Calculated properties

Ag$_4$Cu$_2$Sn$_2$SOTe$_6$ in Cm was studied in r2SCAN meta-GGA, where its mean distance from the Cu site to its first shell of neighbours equals 2.447 Å.